First-principles data

When ClF on α-cristobalite SiO₂(101) with 4.9 single silanols per nm² (coverage 0.61 × 10¹⁴ cm⁻², molecular state) is calculated with r2SCAN+rVV10, the net Bader charge on the adsorbate is -0.11 e and the vacuum level shift on adsorption is 0.11 eV.
We ran rev-vdW-DF2 on CCCHCHC(C)CC on the (10-15) surface of ruthenium and found that its net Bader charge on the adsorbate is -1.93 e, its work function change on adsorption (one adsorbate per 1.35 nm²) is -0.22 eV and its highest harmonic wavenumber of the adsorbate is 3066 cm-1.
When CO/CoSi₂(111), clean surface, Si-Co-Si trilayer termination (coverage 0.91 × 10¹⁴ cm⁻², molecular state) is calculated with r2SCAN+rVV10, the net Bader charge on the adsorbate is -0.29 e and the work function change on adsorption is 0.09 eV.
When MoO2Cl2 adsorbed on Mo(110) precovered with 3.6 CH3 per nm² (1.12 nm² cell) is calculated with rev-vdW-DF2, the net Bader charge on the adsorbate is -2.18 e, the work function change on adsorption is 0.71 eV and the highest harmonic wavenumber of the adsorbate is 502 cm-1.